Simulation summary

Crystal & Symmetry & Theory & Density of electronic states g(E) within roughly 0.2 eV on either side of the Fermi level [states/eV per atom] & Mean Fermi velocity ⟨v$_F$⟩ [10⁵ m/s] \\
\hline
MoN$_2$Zr & No. 166 & DFT (r2SCAN) & 0.514 & 4.834 \\